Computed values

formula & symmetry & system & method & remark & result \\
\hline
MnCoAl2 & P4/mmm & (110) surface, 5.9 Å film & DFT (PBEsol) & - & E_surf 2.33 J/m² \\
Hf2TiCN2 & I4/mmm & (001) surface, 20.6 Å film & DFT (LDA) & - & E_vac − EF 2.85 eV \\
tetragonal AgO4I & I-42m, No. 121 & substitutional Se on the I site, 1 out of 4 & r2SCAN+D3(BJ) & doubtful & energy of substitution -1.29 eV \\
triclinic Si6C5Ge & P1, No. 1 & neutral Si-site vacancy (site 4 of 6), 36 atoms/cell & DFT (PBEsol) & - & DOS near EF (about ±0.4 eV) 0.183 states/eV per atom \\